LDA predicts that the cobalt nickel boride CoNiB₂ [P2₁/m, no. 11] has an electronic density of states near the Fermi level (within about 0.2 eV) of 0.466 states/eV per atom.

optB88-vdW gives TiSSe [P3m1, no. 156] an electronic density of states near the Fermi level (within about 0.2 eV) of 0.259 states/eV per atom.

LDA predicts that the (112̄0) face of Mo-Ru-Co compound Mo₃Ru₃Co [R3m, no. 160] (6.7 Å film) has an electronic density of states near the Fermi level (within about 0.2 eV) of 1.214 states/eV per atom, an electron spin polarization in an energy window around EF of -5.08 % and a largest local magnetic moment (spin contribution) of 0.736 Bohr magnetons.

WC predicts that the (110) face of Hf₂TiC₂O [I4/mmm, no. 139] (4.5 Å film) has an electronic density of states near the Fermi level (within about 0.2 eV) of 0.403 states/eV per atom.

rev-vdW-DF2 gives the (112̄0) face of hafnium niobium carbide HfNbC₂ [R3̄m, no. 166] (8.0 Å film) an electronic density of states near the Fermi level (within about 0.2 eV) of 0.282 states/eV per atom.

PBE predicts that the (001) face of Ni-Al compound NiAl₂ [Immm, no. 71] (12.0 Å film) has an electronic density of states near the Fermi level (within about 0.2 eV) of 0.509 states/eV per atom.

LDA gives the (100) surface of rutile MoO2 [P42/mnm] (7.0 Å film) (remark: doubtful) an electronic density of states near the Fermi level (within about 0.2 eV) of 0.821 states/eV per atom, an electron spin polarization in an energy window around EF of 4.08 % and a largest local magnetic moment (spin contribution) of 0.584 Bohr magnetons.

PBE predicts that the (010) surface of Pd2Pt4Ge3 [Amm2] (17.4 Å film) has an electronic density of states near the Fermi level (within about 0.2 eV) of 0.269 states/eV per atom.

PBEsol predicts that the (112̄0) face of NiHI [P6₃/mmc, no. 194] (11.1 Å film) has an electronic density of states near the Fermi level (within about 0.2 eV) of 0.647 states/eV per atom.

r2SCAN gives the (101) surface of NiIn2 [I4/mcm] (10.5 Å film) (remark: doubtful) an electronic density of states near the Fermi level (within about 0.2 eV) of 0.574 states/eV per atom.

PBE+rVV10L gives the (010) face of Ti-W compound TiW [Cmmm, no. 65] (13.7 Å film) an electronic density of states near the Fermi level (within about 0.2 eV) of 1.464 states/eV per atom.

WC predicts that the (111) face of L12 Au₃Cu (6.9 Å film) (remark: doubtful) has an electronic density of states near the Fermi level (within about 0.2 eV) of 0.440 states/eV per atom.

PBE gives δ-TiN an electronic density of states near the Fermi level (within about 0.2 eV) of 0.424 states/eV per atom and an average vF of 7.038 10⁵ m/s.

r2SCAN gives a thin film exposing the (101) face of titanium antimonide TiSb₂ (about 11 Å thick) an electronic density of states near the Fermi level (within about 0.2 eV) of 0.555 states/eV per atom.

r2SCAN+D3(BJ) predicts that the (111) face of cubic LuH₂ (8.7 Å film) has an electronic density of states near the Fermi level (within about 0.2 eV) of 0.130 states/eV per atom.

PBE predicts that the (0001) face of Cu-Al compound Cu₂Al₃ [P3̄m1, no. 164] (10.1 Å film) has an electronic density of states near the Fermi level (within about 0.2 eV) of 0.430 states/eV per atom.